DFT results

Crystal & Space group & Case & Functional & Remark & ²⁹Si Fermi contact term [MHz] & Axial spin-dipolar term b of the ²⁹Si A-tensor (A∥ = a$_{iso}$ + 2b) [MHz] \\
\hline
sinoite (disilicon dinitride oxide) & - & H–B complex (H$_\text{i}$–B$_\text{Si}$), charge -1, spin 1/2, about C1 symmetry, nucleus: Si with 1 O at 1.63 Å and 3 N at 1.72 to 1.73 Å, 2.84 Å from the atom with the most spin & r2SCAN on HSE06 geometries & this charge is never the stable one; the isotropic part lacks core polarization & -2.21 & -0.53 \\
diamond cubic Si & Fd-3m & interstitial Os, charge -1, spin 1/2, about D2d symmetry, nucleus: Si with 4 Si at 2.35 to 2.36 Å, 4.48 Å from the atom with the most spin, mean of 4 alike & HSE06 & the isotropic part lacks core polarization & 3.58 & -0.21 \\